r2SCAN+D3(BJ) run on ordered CuS0.5Te0.5 (#99), Br substituting for S (Br_{S}), 25% Br substitution finished: lattice parameter along the a axis = 3.751 Å, c-axis lattice parameter = 5.691 Å, average nearest-neighbor distance at the 4-coordinate dopant site = 2.526 Å, per-atom volume change ΔV/V0 = 4.893 %
MS-PBEl run on Sc2C (P-3m1), (10-10) surface, 14.2 Å film finished: electronic DOS in a window of about ±0.2 eV centered on the Fermi energy = 0.852 states/eV per atom